DFT results

Calculations on Bi substituting for Fe in FeB [Cmcm] (1 in 12) with r2SCAN meta-GGA yield a substitution energy of 8.81 eV. Calculations on titanium substituting for lanthanum (site 1 of 2) in triclinic W<sub>2</sub>La<sub>2</sub>O<sub>9</sub> (1 in every 4 substituted) with r2SCAN+D3(BJ) yield a substitution energy of 4.61 eV.